- α-CF4 [C2/c]: HSE06+D3 me* 0.67 m0
- Ca1 O6 Te1 Zr1 [P312, #149]: DFT (r2SCAN) me* 0.57 m0
- C2H9N11O8 [C2/c], at 0.5 GPa: r2SCAN+rVV10 (remark: doubtful) me* 5.42 m0
- Cd2Mg3S3Se2 [Imm2], +1.6% biaxial strain in the (010) plane, other dimensions held: DFT (r2SCAN) me* 0.21 m0
- K1 Pb2 Rb3 Zn2 [Pm, #6], (001) plane strained biaxially by -2.25%, remaining dimensions unchanged: DFT-PBEsol me* 0.31 m0
- Ag1 H4 Rb3 [Imm2, #44]: DFT (r2SCAN) me* 0.81 m0
- Ag1 Al2 Cu1 S4 [I-42m, #121]: DFT (r2SCAN) me* 0.25 m0
- CO2-III [Cmce], at 6 GPa: DFT (LDA) me* 1.07 m0